{"formula": "gaseous GaH2F", "case": "name: fluorodihydridogallium", "xc": "binary-encounter-Bethe (BEB) theory on G0W0 levels//ωB97X-D3(BJ)", "remark": "not checked against measurements", "Maxwellian EII rate coefficient at kT_e = 2 eV [m³/s]": 4.7e-17, "Maxwellian EII rate coefficient at kT_e = 3 eV [m³/s]": 5.4e-16, "Maxwellian EII rate coefficient at kT_e = 5 eV [m³/s]": 4.4e-15, "Maxwellian EII rate coefficient at kT_e = 10 eV [m³/s]": 2.7e-14}
{"formula": "α-quartz SiO2(0001) with 9.7 geminal silanols per nm², after 6.3 exchanges per nm² of OH for Cl", "case": "one impact of a neutral 25 eV Ar atom, incident along the normal, aimed at a point 0.1 Å from the highest Si atom, on a line that passes 1.97 Å from Cl 2.7 Å above the top and 1.32 Å from H 1.7 Å above the top, slab at 0 K, depths below the host's highest atom, negative above it", "xc": "r²SCAN molecular dynamics", "remark": "one trajectory, not a mean", "depth of the incident particle at 382.4 fs [Å]": -3.60}
{"formula": "ordered Mg0.5Zn0.5Se", "sg": "P-4m2", "case": "Li dopant on a Mg site, atomically ordered alloy", "xc": "DD-RSH-CAM", "shortest Li–Se separation, defect charge +1 [Å]": 2.35, "lithium displacement from the lattice site in the +1 charge state [Å]": 0.43}
{"formula": "initially clean ZrN(100) after adsorption of 4.8 Br atoms per nm²", "case": "0.84 nm² surface cell", "xc": "r²SCAN+rVV10", "avg. Bader partial charge, added Br on 1 Zr [e]": -0.62, "mean bonded Br-Zr interatomic distance, added Br attached to 1 Zr [Å]": 2.551}
{"formula": "aluminum nitride (AlN)", "case": "C–Li complex (C_N–Li_Al), charge -2, spin 1/2, about C3v symmetry, nucleus: Al with 1 C at 1.89 Å and 3 N at 1.89 to 1.94 Å, 1.89 Å from the atom with the most spin, mean of 3 alike", "xc": "hybrid DFT (HSE06)", "remark": "the isotropic part lacks core polarization", "aluminum-27 A-tensor principal value closest to zero [MHz]": -29.8, "principal ²⁷Al hyperfine coupling of second-largest magnitude [MHz]": -35.0, "²⁷Al principal hyperfine constant Aii (largest in magnitude) [MHz]": -35.3}
{"formula": "dinickel silicide (Ni2Si)", "sg": "Pnma", "case": "Cr dopant on a Si site, chemical potentials bounded by the elemental phases or spontaneous vacancy formation, competing compounds not considered", "xc": "DFT (r2SCAN)", "remark": "not checked against measurements", "Cr impurity formation energy in the Ni-rich limit, referenced to bulk Cr [eV]": 0.44, "Cr impurity formation energy in the Si-rich limit, referenced to bulk Cr [eV]": 2.02}
{"formula": "Sr/W co-substituted Pca2₁ ZrO2 (Sr on 3.12% of cation sites, W on 3.12% of cation sites)", "case": "σ = 0, Zr30SrWO64 SQS (one configuration), homogeneous P reversal through P4_2/nmc", "xc": "DFT (PBEsol)", "remark": "the same calculation in r2SCAN+rVV10 missed its lab check; real films switch at far lower fields", "Ec,int from the path's maximum slope, forward direction [MV/cm]": 9.3, "intrinsic coercive field from the maximum slope of the switching path, backward [MV/cm]": 7.2}
{"formula": "In-Ga-Zn oxide (amorphous, 1:2:1 metal atomic ratio)", "case": "Zn atom (bonded to 4 O; 2.51 Å from the defect) at interstitial H (charge +1; as a hydroxyl; nearest metals Ga at 2.5 Å, Zn at 2.5 Å, Zn at 2.6 Å, In at 2.8 Å and Ga at 3.0 Å)", "xc": "DFT (r2SCAN)", "remark": "not checked against measurements; a learned potential made the glass; without the cell's charged background, about 0.2 eV higher per unit of positive charge; with the core hole its sign may differ", "Zn 1s binding energy shift in the initial-state approximation, relative to the Zn mean in the pristine film [eV]": 0.14, "Zn 1s binding energy shift in the initial-state approximation, relative to the same atom without the defect [eV]": 0.07}
{"formula": "ordered Mg0.25Zn0.75Se", "sg": "P-43m", "case": "H dopant on a Se site, atomically ordered alloy", "xc": "DFT (r2SCAN)", "Q_Bader(H), q = +1 [e]": -0.61, "Q_Bader(H), q = -1 [e]": -0.61}
{"formula": "In-Ga-Zn oxide (amorphous, 3:1:1 metal atomic ratio)", "case": "In atom (bonded to 6 O; 3.75 Å from the defect) at interstitial H (charge -1; as H on metal; nearest metals Zn at 1.9 Å, In at 1.9 Å, In at 2.1 Å, In at 3.1 Å and In at 3.2 Å)", "xc": "LAK on r²SCAN geometries", "remark": "such values missed their lab check, which had only other elements; a learned potential made the glass; usually not the lowest form at this charge; includes a lasting rearrangement of the glass", "nuclear quadrupole interaction constant C_Q(¹¹⁵In) [MHz]": 228}
{"formula": "Rh(C2H4)2Cp adsorbed on Rh(100)", "xc": "detailed balance with unit sticking on RPBE//rev-vdW-DF2", "remark": "the same calculation in rev-vdW-DF2 missed its lab check on binding energies; an adsorbate's ring lies on the surface, and has nearly left its metal; some starts fell apart, so it may be short-lived", "log10 of the desorption rate constant in s⁻¹ at 200 °C": 9.3, "log10 of the desorption rate constant in s⁻¹ at 300 °C": 10.8, "log10 of the desorption rate constant in s⁻¹ at 400 °C": 11.9}
{"formula": "In on Hf's site near the interface of amorphous HfO2 on amorphous InGaZnO4", "case": "0.4 Å into the amorphous HfO2 from interface 1, at a site bonded to 6 O", "xc": "HISS", "remark": "one site in one model; includes a wider rearrangement of the stack; involves a charge at which the stack's own anions bond to each other; not converged with the cell's size; the same calculation in HSE06 missed its lab check", "thermodynamic charge-state transition energy (+1/-1) measured from the valence band top of amorphous InGaZnO4 [eV]": 2.04}
{"formula": "rock-salt tantalum carbide", "case": "W–vacancy complex (W_Ta–V_Ta), ground-state configuration along the migration path", "xc": "DFT (r2SCAN)", "remark": "a rival form or path lies close; not checked against measurements", "minimum principal component of the elastic dipole tensor (positive = expansive) [eV]": -8.3, "intermediate eigenvalue of the elastic dipole tensor (positive for lattice expansion) [eV]": -8.3, "P1 (elastic dipole principal values ordered P1 ≥ P2 ≥ P3, positive for dilatation of the crystal) [eV]": -7.2}
{"formula": "cobalt disilicide (CoSi2)", "sg": "Fm-3m", "case": "vanadium dopant on a Si site, chemical potentials bounded by the elemental phases or spontaneous vacancy formation, competing compounds not considered", "xc": "DFT (r2SCAN)", "remark": "not checked against measurements", "V impurity formation energy in the Co-rich limit, referenced to bulk V [eV]": -0.55, "V impurity formation energy in the Si-rich limit, referenced to bulk V [eV]": 0.07}
{"formula": "hydroxylated, reconstructed tetragonal SrTiO3(001) with a SrO termination, twofold Sr-bridging OH and lattice OH, following replacement of 3.3 OH per nm² by Br", "case": "reaction OH(surface) + HBr(g) → Br(surface) + H2O(g), 1.21 nm² surface cell", "xc": "HSE06//r²SCAN+rVV10", "remark": "not checked against measurements", "mean reaction energy between zero coverage and this coverage [eV]": -1.07, "coverage-averaged reaction energy, 1.7 nm⁻² → this coverage [eV]": -0.92}
{"formula": "lanthanum–lead neutral-atom pair in isolation", "case": "lowest state found, a positive value means Pb is the positive end of the dipole", "xc": "scalar-relativistic r²SCAN", "dipole moment with the atoms 2.6 Å apart [D]": -5.35}
{"formula": "dissociation of adsorbed HCl into Cl* and H* on Mo(321) at a Cl precoverage of 7.2 nm⁻²", "case": "surface cell area 1.11 nm²", "xc": "rev-vdW-DF2", "remark": "this method missed its lab check on clean surfaces' barriers; the saddle has no imaginary mode on a rigid slab; any barrier to entering the layer is left out; the saddle is mainly another motion than the bond's breaking; the top lies below the separated reactants or products", "energy of the activated complex relative to the reactant in the gas phase [eV]": -0.23}
{"formula": "thermal ALD of Mo5Si3 on Si-terminated Mo5Si3(110) using MoBr4, SiCl4 and H2 in sequence", "case": "doses: 10 Pa for 2 s then 100 Pa for 10 s then 100 Pa for 10 s, with 5 s purges", "xc": "a mean-field microkinetic model on RPBE//rev-vdW-DF2 (worse than guessing on published processes)", "remark": "this model missed its lab check; growth from the precursor alone may be false; some by-products' volatility is assumed; self-limited growth, off the film's composition", "net Mo loading per cycle at T = 300 °C [atoms/nm²]": 0.32, "net Si loading per cycle at T = 300 °C [atoms/nm²]": 0.00, "net Mo loading per cycle at T = 400 °C [atoms/nm²]": 0.30, "net Si loading per cycle at T = 400 °C [atoms/nm²]": 0.00}
{"formula": "HfO2/SiO2 on Si0.75Ge0.25(001) pseudomorphically strained to Si", "case": "Si atom (bonded to 1 O at 1.66 Å, 2 Ge at 2.35 to 2.36 Å and 1 Si at 2.42 Å; bonded to the added O; 0.7 Å into the Si0.75Ge0.25 from the Si0.75Ge0.25/SiO2 interface at the channel's lower face) at a Si dangling bond (backed by two Ge and one Si) with added OH (charge 0; 0.3 Å into the amorphous SiO2 from the Si0.75Ge0.25/SiO2 interface at the channel's lower face) in a stack", "xc": "HSE06 ΔSCF", "remark": "atoms' shifts narrowly missed their lab check; one small model of the interface; the alloy is an ordered stand-in; the frozen core made Si's shifts 12% too large in test molecules", "Si 2p CLS vs. the mean BE in the defect-free Si0.75Ge0.25 interior [eV]": 0.79}
{"formula": "In-Ga-O in the amorphous phase (In:Ga at. ratio 1:2)", "case": "O atom (bonded to 2 In and 1 Ga at 1.85 to 2.18 Å), pristine structure from quench run 7", "xc": "LAK on r²SCAN geometries", "remark": "such values missed their lab check; a learned potential made the glass", "¹⁷O NMR quadrupolar coupling parameter C_Q [MHz]": -2.58}
{"formula": "alpha-Al2O3", "sg": "R-3c", "case": "C on O's site next to Ga on Al's site, charge 0, C1 symmetry", "xc": "PBEsol at r²SCAN's lattice", "length of the defect's C-Ga bond [Å]": 1.887}
{"formula": "In-Zn-O in the amorphous phase (In:Zn at. ratio 2:1)", "case": "O atom (bonded to 3 In and 1 Zn; 3.66 Å from the defect) at an O vacancy holding one H (charge +1; as H on metal; the missing O was bonded to 3 In and 1 Zn; nearest metals In at 2.0 Å, Zn at 2.2 Å, In at 2.2 Å, In at 2.7 Å and Zn at 3.3 Å)", "xc": "DFT (r2SCAN)", "remark": "such values missed their lab check; a learned potential made the glass", "¹⁷O NMR quadrupolar coupling parameter C_Q [MHz]": -1.88, "η (EFG)": 0.42}
{"formula": "HCl adsorbed on Si-terminated IrSi(011) (axes b < a < c) precovered with 8.9 Cl per nm²", "case": "1.57 nm² cell", "xc": "r²SCAN+rVV10//rev-vdW-DF2", "remark": "the same calculation in rev-vdW-DF2 missed its lab check on clean surfaces", "adsorbate binding energy (negative = attractive) [eV]": -0.19, "E_ads − E_ads(clean surface), positive if weaker [eV]": 0.20}
{"formula": "β-silicon nitride", "case": "C–Hf complex (C_Si–Hf_Si), net spin moment: 0 μB for charge -2, 1 μB for charge -3", "xc": "DFT (r2SCAN)", "remark": "it has rearranged away from the named sites; this method missed its lab check", "triple acceptor level (2-/3-) above Ev [eV]": 3.99, "triple acceptor level (2-/3-) below Ec [eV]": 1.00}
{"formula": "2H-tungsten diselenide", "case": "Cl–vacancy complex (Cl_Se–V_Se), 2H polytype, at the measured lattice, charge +1, C3v symmetry, local vibrational mode: the only one", "xc": "DFT (r2SCAN)", "remark": "may lie within the host's longitudinal optical band", "harmonic ν̃(³⁷Cl) − ν̃(³⁵Cl) with the defect's Cl substituted [cm^-1]": -4.5}
{"formula": "elementary step Al(CH3)2Cl* → Al(CH3)Cl* + CH3* over the Al termination of Al3Ti(110) in the presence of preadsorbed iodine (6.4 atoms/nm²)", "case": "surface cell area 1.4 nm²", "xc": "RPBE//rev-vdW-DF2", "remark": "the surface itself rearranges; the layer rearranges into a lower form than its reference; an adsorbed state may be short-lived; the layer has a lower arrangement that the search missed; the barrier may be too high, as the path starts above the reactants' lowest state; counts from the reactant's rearranged layer; the top may be too high, as its layer is in a higher form than the reactant's; DFT didn't follow the whole path; the reactant is unbound in this method, so this means little", "forward activation barrier from the adsorbed reactant [eV]": 2.64}
{"formula": "In-Zn-O in the amorphous phase (In:Zn at. ratio 1:3)", "case": "O atom (bonded to 1 In and 3 Zn; 3.39 Å from the defect) at interstitial H (charge +1; as a hydroxyl; nearest metals Zn at 2.3 Å, Zn at 2.4 Å, In at 2.7 Å, Zn at 2.9 Å and Zn at 3.2 Å)", "xc": "LAK on r²SCAN geometries", "remark": "such values missed their lab check; a learned potential made the glass; includes a lasting rearrangement of the glass", "¹⁷O NMR quadrupolar coupling parameter C_Q [MHz]": 2.31}
{"formula": "bare (111)-oriented silver surface", "case": "ordered monolayer of the carboxylic acid C7H5F9O2 (R-COOH → RCOO* + ½ H2, R = 1H,1H,2H,2H-perfluorohexyl), areal density 2.32 nm⁻², 1-molecule supercell", "xc": "optB88-vdW on rev-vdW-DF2 geometries", "remark": "not checked against measurements; noisy by about 0.05 eV", "work function of the bare surface [eV]": 4.79}
{"formula": "Mo(110)/w-Al0.67Sc0.33N(0001)/Mo(110) capacitor in short circuit", "case": "8 cation planes thick, ordered alloy with zigzag chains of the rarer cation, at +1% biaxial strain, bcc Mo strained to fit the film, abrupt single-domain model, planes counted from the interface that the polarization points away from", "xc": "r²SCAN+rVV10", "remark": "not checked against measurements", "plane-resolved DOS at E = EF in cation plane no. 1 [per eV per cation]": 0.049, "plane-resolved DOS at E = EF in cation plane no. 2 [per eV per cation]": 0.0059, "plane-resolved DOS at E = EF in cation plane no. 3 [per eV per cation]": 0.00079, "plane-resolved DOS at E = EF in cation plane no. 4 [per eV per cation]": 0.00014, "plane-resolved DOS at E = EF in cation plane no. 5 [per eV per cation]": 0.00030, "plane-resolved DOS at E = EF in cation plane no. 6 [per eV per cation]": 0.0016}
{"formula": "Ga-Zn-O in the amorphous phase (Ga:Zn at. ratio 2:1)", "case": "Ga atom (bonded to 5 O; to 4 O without the defect; 3.91 Å from the defect) at an O vacancy holding two H (charge 0; as two H on metals; the missing O was bonded to 2 Ga and 2 Zn; nearest metals Ga at 2.2 Å, Ga at 2.4 Å, Zn at 2.5 Å, Zn at 2.6 Å and Ga at 3.6 Å)", "xc": "DFT (r2SCAN)", "remark": "such values missed their lab check; a learned potential made the glass; the sign means little, as η is near 1", "⁷¹Ga NMR quadrupolar coupling parameter C_Q [MHz]": 14.2, "η (EFG)": 0.90}
{"formula": "rutile germania", "case": "Sb–vacancy complex (Sb_Ge–V_Ge), charge -2, spin 1/2, about C1 symmetry, nucleus: Ge with 6 O at 1.85 to 1.91 Å, 1.91 Å from the atom with the most spin", "xc": "DD-PBE0 on HSE06 geometries", "CQ(⁷³Ge) [MHz]": 14.3, "local spin population from Voronoi analysis [electrons]": -0.008}
{"formula": "AlI3 adsorbed on Al-terminated θ-CuAl2(001) precovered with 1.1 iPr-amd per nm²", "case": "1.83 nm² cell, iPr-amd: N,N'-diisopropylacetamidinate", "xc": "RPBE//rev-vdW-DF2", "remark": "the same calculation in rev-vdW-DF2 missed its lab check on clean surfaces; the surface itself rearranges", "adsorbate binding energy (negative = attractive) [eV]": -0.92}